First-principles data

With v2-sregTM, we obtain for rhombohedral ZrScPSe(11-20) in R3m, No. 160 (5.5 Å thick film) a work function of 3.70 eV.
Calculations on orthorhombic ZnCa3O4 in Pmn21, No. 31 with r2SCAN+D4 yield a calculated widest gap near the Fermi level of 2.943 eV and a calculated gap between filled and empty levels of 2.943 eV.
With DFT (PBEsol), we obtain for tetragonal Al5Cu4Ni in P4/mmm, No. 123 (remark: without LO-TO splitting) a highest zone-center phonon of 370 cm-1.
Calculations on trigonal TiCr2Ag2Se6 in P-31m, No. 162 with HSE06 hybrid DFT yield a largest spin moment on one atom of 3.097 μB.
With PET-MAD-S 1.6 (machine-learned potential), we obtain for trigonal HgNaRbF6 in P312, No. 149 a formation energy of -1.92 eV/atom.
Calculations on tetragonal Lu2Sr2BaO5Te in I4mm, No. 107 with HSE06 hybrid DFT yield a volume of 19.5 Å³/atom.
Calculations on orthorhombic FeLuO3(100) (5.5 Å thick film) with r2SCAN+rVV10 yield a magnetic moment of 1.00 μB/atom.
With HSE06 hybrid DFT, we obtain for O3-type CoNaO2(11-20) (7.2 Å thick film) a magnetic moment of 0.40 μB/atom.